Calculated properties

At the RPBE//r²SCAN+rVV10 level, the reaction TiCl4 → TiCl3* + Cl* (dissociative adsorption) on bare GaN(10-10) (0.99 nm² cell) (remark: r2SCAN+rVV10 missed its lab check on barriers; a higher saddle may lie on the way; other bonds change too; the saddle covers only a later part of the step; the saddle covers only part of the step) shows a reverse barrier of 0.25 eV.
According to ωB97M-V/SMD//B3LYP-D4 with 12 explicit outer waters plus a DLPNO-CCSD(T) correction found without them, the solution-phase reaction [Sb(OH)6]⁻ + C2H2O4 ⇌ [Sb(C2O4)(OH)4]⁻ + 2 H2O in water (ligand, in any protonation state: oxalate) (remark: not checked against measurements, and ωB97M-V/SMD's mean absolute error on binding constants is 2.5 log units) has a logarithmic equilibrium constant log K at 25 °C of 8.1.
At the rev-vdW-DF2 level, the reaction Ru(EtCp)(dmpd)* → Ru(cyclo[C(CH2CH3)CCHCHCH])(dmpd)* + H* on Ru(10-15) precovered with 5.9 NH per nm² (1.69 nm² cell, dmpd: 2,4-dimethylpentadienyl) (remark: the layer rearranges into a higher form than its reference, and a lower one may exist; the search may have missed a lower arrangement of the layer) shows a C-H separation at the saddle point for the dissociating bond of 1.49 angstrom, a magnitude of the imaginary vibrational wavenumber at the saddle point, slab kept rigid of 671 cm⁻¹, a net adsorbate charge at the transition state from Bader analysis of -0.75 e and a ΔZPE‡ (forward) of -0.21 eV.
At the HSE06 ΔSCF on r²SCAN+rVV10 geometries level, a C atom (in C6H15O3Ti; bonded to H, O and 2 C; one of 2 alike) of the adsorbed product of the step O-Ti(OiPr)3* + H2O → O-Ti(OH)(OiPr)2* + iPrOH (earlier: Ti(OiPr)4 binds at O-H and loses OiPr as iPrOH) on Ta2O5 (amorphous, 4.7 surface OH per nm²) (coverage 0.79 per nm²) (remark: not checked against measurements; one small patch, and a learned potential made the glass; the surface is metastable, as it has a lower form; the product may have lower forms) shows a core-level C 1s binding-energy shift (relative to C bonded to H, O and 2 C in gaseous Ti(OiPr)4) of -0.95 eV.
According to RPBE//rev-vdW-DF2, the Si3H8* → SiH3SiH2SiH2* + H* step on Si-terminated CoSi2(111) at a 1,4-diisopropyl-1,4-diazabutadiene (iPr-dad) precoverage of 0.7 nm⁻² (1.49 nm² cell, iPr-dad: 1,4-diisopropyl-1,4-diazabutadiene) (remark: the reactant is unbound in this method, so this means little) has a forward barrier E_a,fwd, referenced to the adsorbed reactant of 0.63 eV.
According to HSE06 ΔSCF on r²SCAN+rVV10 geometries, an O atom (in HO2; bonded to H and O, and to Zn of the surface; accepting an H bond from O, donating an H bond to O) of reacted H2O2 (split into HO2 (on Zn) and H (on O)) on hydroxyl-terminated wurtzite ZnO(0001) with bridging OH at a surface density of 5.6 nm⁻² (coverage 0.92 per nm²) (remark: not checked against measurements; the slab has an unscreened polarization field; other products may be lower) has a shift in oxygen 1s binding energy from that of oxygen bonded to hydrogen and oxygen in H2O2 vapor of -5.33 eV.
According to r²SCAN+rVV10, a free-standing (10-10) film of 6 cation layers cut from wurtzite (P63mc) GaN (2×1 cell, bare, doped with 1 Al for Ga per 33 Å² cell, dopants in the second cation layer) (remark: not checked against measurements; the k-mesh can miss a band edge) has a dopant-side surface ionization potential of 5.91 eV, an ionization potential on the side away from the dopants of 5.93 eV, an EA (surface nearest the dopants) of 3.89 eV, an electron affinity of the far surface of 3.92 eV and a computed bandgap (counting any surface states) of 2.0 eV.
According to ωB97M-V/SMD//B3LYP-D4 with no outer waters, the aqueous conversion of [Co(C2H2N3)(C2H3N3)(H2O)4]⁺ (octahedral, quartet, ligand bound by 2 ring N, protonated at ring N) to [Co(C2H3N3)2(OH)(H2O)]⁺ (tetrahedral, quartet, ligand bound by 2 ring N, protonated at ring N ×2) (balanced by liquid water; ligand, in any protonation state: 1,2,4-triazole) (remark: not checked against measurements) has a ΔG⦵ at 25 °C of 20.6 kJ mol⁻¹.
At the LDA level, polar orthorhombic (Pca21) Hf0.5Zr0.5O2 with La on 6.25% of the cation sites and Ta on 6.25% of the cation sites ((001) film at +2% biaxial strain, one quasi-random Hf14Zr14La2Ta2O64 cell, uniform polarization reversal with the polar and spacer layers swapping roles) (remark: the same calculation in r2SCAN+rVV10 missed its lab check; real films switch at far lower fields) shows an intrinsic coercive field from the maximum slope of the switching path, forward of 26.8 MV/cm and a backward-switching intrinsic E_c, from the steepest gradient of the energy–polarization path of 28.0 MV/cm.
According to HSE06 on r²SCAN geometries, an O atom (bonded to 2 Ga and 1 Zn; 3.00 Å from the defect) at an O vacancy (charge +2; the missing O was bonded to 1 Ga and 2 Zn; nearest metals Zn at 2.1 Å, Zn at 2.1 Å, Ga at 2.5 Å, Zn at 2.9 Å and Zn at 3.3 Å) in amorphous Ga-Zn oxide (Ga:Zn = 1:2) (remark: such values missed their lab check; a learned potential made the glass; includes a lasting rearrangement of the glass) has an oxygen-17 quadrupolar coupling C_Q of 5.84 MHz.
At the r²SCAN-D4//ωB97X-D3(BJ) level, the reaction of PtHCl(CO)2 with H2 to form PtH2(CO)2 and HCl in the gas phase (remark: the same calculation in ωB97M-V missed its lab check on transition metals' reaction enthalpies) shows an enthalpy of reaction at 298 K of 36.9 kJ mol⁻¹.
At the r²SCAN on HSE06 geometries level, the Vac_Al–N_O complex in θ-Al2O3 (space group C2/m) (charge +3, spin 1/2, on the Al site with 4 O at a mean 1.77 Å and the O site with 3 Al at a mean 1.83 Å, about Cs symmetry, nucleus: O with 1 N at 1.34 Å and 3 Al at 2.15 to 2.17 Å, 1.34 Å from the atom with the most spin) (remark: in a test radical the isotropic part was over 25% off the all-electron value) shows a ¹⁷O Fermi contact term of -39.4 MHz and an anisotropic ¹⁷O hyperfine coupling constant b (A∥ = a + 2b) of -26.8 MHz.
At the HSE06 level, the Vac_O–N_O complex in hexagonal La2O3 (space group P-3m1) (charge 0, spin 1/2, on the O site with 6 La at a mean 2.73 Å and the O site with 4 La at a mean 2.39 Å, about Cs symmetry, nucleus: O with 4 La at 2.30 to 2.45 Å, 2.3 Å from the atom with the most spin) shows a p contribution to the site's PAW-sphere spin magnetisation of 0.003 electrons.
According to transition-state theory on r²SCAN+rVV10, the reaction O-Zr(C5H5)(NMe2)2* + H2O2 → O-Zr(C5H5)(NMe2)(OOH)* + HNMe2 (co-reactant's ligand exchange; following O-H* + ZrCp(NMe2)3 → O-Zr(C5H5)(NMe2)2* + HNMe2; the grafted Zr is bonded to one O of the surface) on (101) face of α-cristobalite (SiO2) bearing 4.9 single silanols (≡Si–OH) per square nanometre (1.63 nm² cell) (remark: this method missed its lab check on barriers; a barrierless path may exist; a lower path may exist) has a lg(r/s⁻¹) per vacant site for reaction from the gas phase at 400 °C and 1 Torr of 4.7.
According to HISS, a vacancy of Si next to interstitial O in 4H-SiC (space group P63mc) (on the hexagonal site of Si, net spin 0 μB at charge 0 and 1 μB at charge -1) (remark: the same atoms are lower as another defect; the spin is unsure; may be a broken-symmetry spin state; such values missed their lab check) has a PL FWHM (0 K, electron capture, initial charge 0) of 0.35 eV and a full width at half maximum of the emission band at 0 K for hole capture at charge -1 of 0.42 eV.
At the LAK on r²SCAN geometries level, a Zn atom (bonded to 4 O; 3.15 Å from the defect) at interstitial H (charge -1; as a hydroxyl; nearest metals Zn at 2.4 Å, Zn at 2.5 Å, Zn at 2.5 Å, Zn at 2.5 Å and In at 3.1 Å) in a-InZnO (In:Zn = 1:2) (remark: such values missed their lab check; a learned potential made the glass; it may ionize in a larger cell; metals trap two of the electrons, and in HSE06 such forms are almost never as stable as charge +1; includes a lasting rearrangement of the glass) shows a C_Q(⁶⁷Zn) of -14.4 MHz.
According to LAK on r²SCAN geometries, a Ga atom (bonded to 5 O; to 4 O without the defect; 2.52 Å from the defect) at interstitial H (charge -1; as a hydroxyl; nearest metals Ga at 2.3 Å, Zn at 2.4 Å, Ga at 2.5 Å, Ga at 2.5 Å and Zn at 2.7 Å) in a-GaZnO (Ga:Zn = 2:1) (remark: such values missed their lab check; a learned potential made the glass; metals trap two of the electrons; includes a lasting rearrangement of the glass) has a gallium-71 quadrupolar coupling C_Q of -16.0 MHz.
At the LAK on r²SCAN geometries level, an O atom (bonded to 4 Zn; 3.91 Å from the defect) at interstitial H (charge +1; as a hydroxyl; nearest metals Zn at 2.2 Å, Zn at 2.4 Å, Zn at 2.4 Å, Zn at 2.7 Å and In at 2.7 Å) in amorphous In-Zn oxide (In:Zn = 1:5) (remark: such values missed their lab check; a learned potential made the glass; includes a lasting rearrangement of the glass) shows an oxygen-17 quadrupolar coupling C_Q of 2.64 MHz.
At the HSE06 level, an N atom (bonded to 3 Si at 1.66 to 1.85 Å; 1.7 Å from the defect's centre; 3.6 Å into the amorphous Si3N4 from the interface at the N face (000-1) of GaN) at a Si dangling bond (backed by three N) (charge +1; 4.9 Å into the amorphous Si3N4 from the interface at the N face (000-1) of GaN) in a stack of Si3N4/GaN stack with interfaces on the polar GaN faces (remark: one small model of the interface) shows a ground-state N partial charge from intrinsic atomic orbitals of -1.08 e.
At the RPBE on r²SCAN geometries level, the point defect Sb_N in tetragonal Mo2N (space group I41/amd) (remark: not checked against measurements; the host's order may not be its lowest; the perfect host can distort, which makes this less sure) shows a heat of solution of antimony (references: bulk Sb, N2) of 7.47 eV.
At the r²SCAN+rVV10 level, the reaction O(surface) + H2S(g) → S(surface) + H2O(g) on initially bare tetragonal SrTiO3(001), SrO-ended, after replacing 5.0 O per nm² by S (1.21 nm² cell) (remark: not checked against measurements) shows an average reaction energy from zero to this coverage of -0.75 eV and an avg. reaction energy, initial coverage 2.5 nm⁻², final coverage as stated of -0.38 eV.
At the PBEsol on HSE06 geometries level, Te on P's site next to a vacancy of Ga in zinc-blende GaP (space group F-43m) (charge -1, spin 1/2, about Cs symmetry, nucleus: Te with 3 Ga at 2.60 to 2.63 Å, part of the defect, 3.59 Å from the atom with the most spin) shows a ∫(ρ↑ − ρ↓) dV over the atom's Voronoi cell of 0.015 electrons.
According to r²SCAN+rVV10//rev-vdW-DF2, the Br-loss step SiBr3Cl* → SiBr2Cl* + Br* on the ScSi(010) slab (Sc/Si-terminated, bulk cell edges c < a < b) (remark: not checked against measurements) has a reaction energy at infinite separation of the adsorbed species of -1.50 eV.
At the r²SCAN level, diffusion of interstitial Re in hexagonal Ti2AlN (space group P63/mmc) shows a Re magnetic moment in the lowest-energy configuration of 0 Bohr magnetons, a relaxation volume in the lowest-energy state of 13.1 Å^3, a nearest rhenium-aluminum separation in the lowest-energy state of 2.33 angstrom and a nearest rhenium-titanium separation in the lowest-energy state of 2.59 angstrom.
According to harmonic transition-state theory on RPBE//rev-vdW-DF2, the reaction Ni(CH2CHCH2)(Cp)* → Ni(CH2CHCH2)* + (Cp)* on Ni/Si-terminated NiSi(111) precovered with 5.2 Cl per nm² (1.16 nm² cell) (remark: the saddle has no imaginary mode on a rigid slab; the layer rearranges into a higher form than its reference, and a lower one may exist; the search may have missed a lower arrangement of the layer; DFT didn't follow the whole path; may be too fast, as any rise to the separated fragments isn't counted; the reactant is unbound in this method, so this means little) has a log10 of the forward rate coefficient in s⁻¹ at 200 °C of -8.6, a log10 of the forward rate coefficient in s⁻¹ at 300 °C of -5.2 and a log10 of the forward rate coefficient in s⁻¹ at 400 °C of -2.9.
At the RPBE on rescaled PBEsol geometries level, an unsupported 1.1-nm-thick nanosheet with (11-20) faces, made of hexagonal Co (space group P63/mmc) (9 atomic layers) (remark: a lower magnetic state may have been missed) shows a maximum atomic magnetic moment of 1.91 Bohr magnetons, a minimum local magnetic moment (negative if antiparallel to the largest) of 1.65 Bohr magnetons and a sum of local magnetic moments per 18-atom cell of 31.10 Bohr magnetons.
According to rev-vdW-DF2, an ordered monolayer of the thiol C11H22S (R-SH → RS* + H*, R = undec-10-enyl, H* on a surface anion) on bare AlN(10-10) (2.59 molecules per nm², 2 per cell) (remark: this kind of calculation missed its lab check; such changes were mostly too negative) has a work function shift ΔΦ on coating (vacuum-level step, excluding band bending) of -0.57 eV.
According to r²SCAN, MgZnO2 (Pmc21) with In on 12.5% of the Zn sites (2.6×10²¹ cm⁻³) (ordered alloy, periodic array of neutral dopants, at the undoped r2SCAN lattice) (remark: the same calculation in HSE06 missed its lab check) has a Δm*_opt/m*_opt due to SOC (rigid-band undoped host, same electron count) of 0.0 %.
At the LC-ωPBE-D3(BJ)/SMD//B3LYP-D4 level, the aqueous cleavage of the Si-Si bond of Si(SiH3)F2-SiH3 (a cluster model of silicon) by OH⁻ (no further explicit waters, etchant at 1 mol/L, associative path) (remark: this method missed its lab check; with so few waters the separated reactants lie too high, so the etchant seems too reactive) shows a ΔG_RC relative to isolated reactants (T = 25 °C) of 19.7 kJ mol⁻¹, a free energy of intermediate 1 (adduct) at 25 °C with respect to the separated reactants of -108.2 kJ mol⁻¹, a Gibbs free energy of TS2 (Si–Si bond cleavage) relative to the separated reactants at 25 °C of -57.6 kJ mol⁻¹, a Gibbs energy of the 2nd intermediate with respect to the infinitely separated reactants at 25 °C (bond ruptured, new group attached to the centre) of -71.9 kJ mol⁻¹ and a Gibbs free energy of the product complex relative to the separated reactants at 25 °C of -173.8 kJ mol⁻¹.
At the r²SCAN+rVV10//rev-vdW-DF2 level, tmeda adsorbed on Al-terminated NiAl(100) (tmeda: tetramethylethylenediamine) (remark: the same calculation in rev-vdW-DF2 missed its lab check) shows an adsorption energy (negative values indicate binding) of -1.89 eV and an energy of formation from CH4(g), NH3(g) and H2(g) of 4.60 eV.
At the binary-encounter-Bethe (BEB) theory on G0W0 levels//ωB97X-D3(BJ) level, gaseous V(OH)4 (name: tetrahydroxovanadium) (remark: not checked against measurements) shows a total electron-impact ionization cross section at 10 eV of 0.0305 Å², a total electron-impact ionization cross section at 12 eV of 0.133 Å², a total electron-impact ionization cross section at 15 eV of 1.22 Å², a total electron-impact ionization cross section at 20 eV of 3.57 Å², a total electron-impact ionization cross section at 30 eV of 7.08 Å² and a total electron-impact ionization cross section at 50 eV of 10.5 Å².
According to r²SCAN-D4/SMD//B3LYP-D4, peroxyacetic acid oxidation of the Si-Si bond in SiF3-Si(SiH3)(GeH3)2, a cluster model of SiGe, in water (3 further explicit waters, etchant at 1 mol/L, multistep oxidation) (remark: this method missed its lab check; the change with temperature is unreliable) has a per-bond log10 TST rate (rate in s⁻¹) for 1 M etchant at T = 80 °C of 6.6.